Calculated properties

Calculations on the reaction O-SiH2Me* + H2O → O-SiHMe(OH)* + H2 (co-reactant's ligand exchange; following O-H* + SiH3Me → O-SiH2Me* + H2; the grafted Si is bonded to one O of the surface) on a-SiO$_{2}$ (4.1 OH/nm²) (in-plane supercell area of 1.45 nm²) with transition-state theory on HSE06-D3(BJ)//r2SCAN+rVV10 with a CCSD(T) cluster correction (remark: r2SCAN+rVV10 missed its lab check on barriers; one patch of a glass that a learned potential made) yield a log10 of the rate of crossing the barrier in s⁻¹ (from the gas at 1 Torr, per free site, 100 °C) of -11.5, a log10 of the rate of crossing the barrier in s⁻¹ (from the gas at 1 Torr, per free site, 200 °C) of -9.1, a log10 of the rate of crossing the barrier in s⁻¹ (from the gas at 1 Torr, per free site, 300 °C) of -7.4, a log10 of the rate of crossing the barrier in s⁻¹ (from the gas at 1 Torr, per free site, 400 °C) of -6.3, a log10 of the rate constant of crossing the barrier in s⁻¹ (from the adsorbed state, 100 °C) of -7.9 and a log10 of the rate constant of crossing the barrier in s⁻¹ (from the adsorbed state, 200 °C) of -4.0.